- pair of neutral Cr and Ge atoms in vacuum, lowest electronic state found, spin-unrestricted: scalar-relativistic r2SCAN ⟨S²⟩ value at R = 2 Å 7.01, ⟨S²⟩ value at R = 2.2 Å 6.82
- the gas-phase ligand exchange ZnCl2 + Zn(C2H5)2 → Zn(C2H5)Cl + Zn(C2H5)Cl: r2SCAN-D4//ωB97X-D3(BJ) (remark: not checked against measurements) molar reaction enthalpy ΔrH at T = 298 K -39.5 kJ mol⁻¹